Computed values

amorphous Si3N4, surface groups: 4.3 NH2/nm² + 4.3 NH/nm², reaction [C5H7O2]* + Ru(dmbd)(CO)3 → [C5H7O2]Ru(dmbd)(CO)2* + CO (Ru(dmbd)(CO)3 = tricarbonyl(2,3-dimethylbutadiene)ruthenium) at a full inhibitor layer of acetylacetone (enol) (bound by Hacac + NH2* → C5H7O2* + NH3; 3.4 per nm²), 1.16 nm² supercell, gas pressure 10 Pa / transition-state theory on HSE06-D3(BJ)//r²SCAN+rVV10 (remark: not checked against measurements; its edge-sharing tetrahedra may be unusually reactive; one patch of a glass that a learned potential made; the slab has a lower form; with estimated vibrations) / Arrhenius activation energy for product desorption into the gas phase at 250 °C 0.21 eV / log10 k in s⁻¹ for the product desorption step at 250 °C 10.6
amorphous HfO2 with 6.7×10¹⁴ OH/cm², reaction O-H* + GaMe3 → O-GaMe2* + CH4 (GaMe3 = trimethylgallium), 1.19 nm² supercell, gas pressure 10 Pa / transition-state theory on optB88-vdW//r²SCAN+rVV10 (remark: not checked against measurements; one patch of a glass that a learned potential made) / Arrhenius activation energy for product desorption into the gas phase at 250 °C 0.15 eV / log10 k in s⁻¹ for the product desorption step at 250 °C 11.2
Ru (0001), bare, reaction [C6H13S]* + Ru(tmm)(CO)3 → [C6H13S]Ru(tmm)(CO)2* + CO (Ru(tmm)(CO)3 = tricarbonyl(trimethylenemethane)ruthenium) at a full inhibitor layer of hexanethiol (bound by HexSH → C6H13S* + ½ H2; 5.7 per nm²), 1.57 nm² supercell, gas pressure 10 Pa / transition-state theory on r²SCAN+rVV10 (remark: not checked against measurements; a spectator ligand has slipped on or left its metal; with estimated vibrations) / Arrhenius activation energy for product desorption into the gas phase at 250 °C 1.55 eV / lg(A/s⁻¹), desorption of the gaseous product, T = 250 °C 14.6 / log10 k in s⁻¹ for the product desorption step at 250 °C -0.3
amorphous SiO2 with 4.1×10¹⁴ OH/cm², reaction OH* + benzotriazole → C6H4N3* + H2O, 1.45 nm² supercell, gas pressure 10 Pa / transition-state theory on ωB97M-V//r²SCAN+rVV10 (remark: not checked against measurements; one patch of a glass that a learned potential made; the slab has a lower form) / Arrhenius activation energy for product desorption into the gas phase at 250 °C 0.45 eV / log10 k in s⁻¹ for the product desorption step at 250 °C 11.0
amorphous MoO3 surface bearing 4.1 OH groups per square nanometer, a model of the native oxide on Mo metal, reaction O-H* + Hf(NMe2)4 → O-Hf(NMe2)3* + HNMe2 (Hf(NMe2)4 = tetrakis(dimethylamido)hafnium) at a full inhibitor layer of aniline (bound by aniline + OH* → C6H6N* + H2O; 2.7 per nm²), 1.46 nm² supercell, gas pressure 10 Pa / transition-state theory on HSE06-D3(BJ)//r²SCAN+rVV10 (remark: not checked against measurements; a structure isn't fully relaxed; one patch of a glass that a learned potential made; with estimated vibrations) / Arrhenius activation energy for product desorption into the gas phase at 250 °C 0.83 eV / log10 k in s⁻¹ for the product desorption step at 250 °C 10.8
amorphous Ta2O5 with 4.7×10¹⁴ OH/cm², reaction O-H* + Hf(NMe2)4 → O-Hf(NMe2)3* + HNMe2 (Hf(NMe2)4 = tetrakis(dimethylamido)hafnium) at a full inhibitor layer of butanethiol (bound by BuSH + OH* → C4H9S* + H2O; 3.1 per nm²), less one molecule per cell,, 1.27 nm² supercell, gas pressure 10 Pa / transition-state theory on optB88-vdW//r²SCAN+rVV10 (remark: not checked against measurements; an upper limit; one patch of a glass that a learned potential made; other bonds change too; the slab has a lower form; with estimated vibrations) / Arrhenius activation energy for product desorption into the gas phase at 250 °C 1.66 eV / log10 k in s⁻¹ for the product desorption step at 250 °C 2.3
amorphous TiO2 with 4.1×10¹⁴ OH/cm², reaction C4H9S* + H* → BuSH at a full inhibitor layer of butanethiol (bound by BuSH + OH* → C4H9S* + H2O; 2.7 per nm²), cell footprint 1.46 nm² / transition-state theory on r²SCAN+rVV10 (remark: this method missed its lab check on layers' densities and losses; one patch of a glass that a learned potential made; the reference surface relaxed to a lower form) / Arrhenius activation energy for product desorption into the gas phase at 250 °C 0.89 eV / lg(A/s⁻¹), desorption of the gaseous product, T = 250 °C 17.6 / log10 k in s⁻¹ for the product desorption step at 250 °C 9.0
amorphous Al2O3 with 7.2×10¹⁴ OH/cm², reaction CH3O3S* + H2 → MeSO3H + H* at a full inhibitor layer of methanesulfonic acid (bound by MeSO3H + OH* → CH3SO3* + H2O; 3.6 per nm²), 1.11 nm² supercell, gas pressure 10 Pa / transition-state theory on rev-vdW-DF2//r²SCAN+rVV10 (remark: r2SCAN+rVV10 missed its lab check on layers' densities and losses; one patch of a glass that a learned potential made; the reference surface relaxed to a lower form; the slab has a lower form) / Arrhenius activation energy for product desorption into the gas phase at 250 °C 0.99 eV / log10 k in s⁻¹ for the product desorption step at 250 °C 8.4
hydroxylated monoclinic ZrO2(-111), with 4.5 bridging OH per nm², reaction [C4H9S]* + MoCl5 → Cl* + [C4H9S]MoCl4 at a full inhibitor layer of butanethiol (bound by BuSH + OH* → C4H9S* + H2O; 3.0 per nm²), 1.33 nm² cell, gas at 10 Pa / transition-state theory on r²SCAN+rVV10 (remark: not checked against measurements; in the adsorbed product the ligand only bridges to the surface; with estimated vibrations) / Arrhenius activation energy for product desorption into the gas phase at 400 °C 1.63 eV / lg(A/s⁻¹), desorption of the gaseous product, T = 400 °C 19.6 / log10 k in s⁻¹ for the product desorption step at 400 °C 7.4
Mo (110), bare, reaction C4H9S* + H2O → BuSH + OH* at a full inhibitor layer of butanethiol (bound by BuSH → C4H9S* + ½ H2; 5.9 per nm²), 1.54 nm² supercell, gas pressure 10 Pa / transition-state theory on rev-vdW-DF2//r²SCAN+rVV10 (remark: r2SCAN+rVV10 missed its lab check on layers' densities and losses) / Arrhenius activation energy for product desorption into the gas phase at 250 °C 1.09 eV / log10 k in s⁻¹ for the product desorption step at 250 °C 8.9
amorphous WO3 with 4.1 OH per nm² (a model of tungsten's native oxide), reaction O-H* + Si(nPr)(OMe)3 → O-Si(nPr)(OMe)2* + MeOH (Si(nPr)(OMe)3 = trimethoxy(propyl)silane), 1.46 nm² cell, gas at 10 Pa / transition-state theory on HSE06-D3(BJ)//r²SCAN+rVV10 (remark: not checked against measurements; an upper limit; one patch of a glass that a learned potential made) / Arrhenius activation energy for product desorption into the gas phase at 250 °C 0.65 eV / log10 k in s⁻¹ for the product desorption step at 250 °C 11.3
Cu (111), bare, reaction [C6H6N]* + HfCp2Cl2 → Cl* + [C6H6N]Hf(C5H5)2Cl (HfCp2Cl2 = dichlorobis(cyclopentadienyl)hafnium) at a full inhibitor layer of aniline (bound by aniline → C6H6N* + ½ H2; 5.4 per nm²), 1.48 nm² supercell, gas pressure 10 Pa / transition-state theory on r²SCAN+rVV10 (remark: not checked against measurements; a surface atom is drawn up, over an unknown barrier; with estimated vibrations) / Arrhenius activation energy for product desorption into the gas phase at 250 °C 1.14 eV / lg(A/s⁻¹), desorption of the gaseous product, T = 250 °C 18.7 / log10 k in s⁻¹ for the product desorption step at 250 °C 7.7
TiN(111), with a full layer of O in the places of the next N, and H on one O in three, reaction OH* + EtOH → OEt* + H2O (EtOH = ethanol), 0.93 nm² cell, gas at 10 Pa / transition-state theory on rev-vdW-DF2//r²SCAN+rVV10 (remark: not checked against measurements) / Arrhenius activation energy for product desorption into the gas phase at 250 °C 0.50 eV / log10 k in s⁻¹ for the product desorption step at 250 °C 11.0
GaN(0001), with OH on three in four of the top Ga atoms and H2O on the rest, reaction OH* + aniline → NHPh* + H2O, 1.05 nm² cell, gas at 10 Pa / transition-state theory on HSE06-D3(BJ)//r²SCAN+rVV10 (remark: not checked against measurements; other bonds change too; the polar slab has an unscreened field; the slab has a lower form) / Arrhenius activation energy for product desorption into the gas phase at 250 °C 0.63 eV / log10 k in s⁻¹ for the product desorption step at 250 °C 10.5